Within HSE06, Fe2Al3 (P-3m1) (remark: not the ground state; doubtful: it includes the strain energy of another functional's geometry) is found to have an E_form of -0.07 eV atom⁻¹.
CuP2VS6 (No. 13) was studied in rev-vdW-DF2 (remark: not the ground state), where its E_form equals -0.48 eV atom⁻¹.
Y2ZrIr3 (No. 123) was studied in LDA, where its E_form equals -0.84 eV atom⁻¹.
CoNiV2Sb4 (P312) was studied in PBEsol (remark: doubtful: it relaxed to a cell whose proportions differ from the given one's by over 8%), where its E_form equals -0.09 eV atom⁻¹.